Computed values

Compound, Symmetry, System, Theory, Remark, Maximum zone-center phonon frequency (no LO-TO splitting) [cm-1]
TiNbRh2Pt2Zn2, C222, -, PBEsol, without LO-TO splitting, 278
In2CdPt9, P-3m1, -, r2SCAN, without LO-TO splitting, 184
Sn2ZnCdO6, R3, -, HSE06, without LO-TO splitting, 641
CuSnBi, P63mc, at 1 GPa, r2SCAN, without LO-TO splitting, 175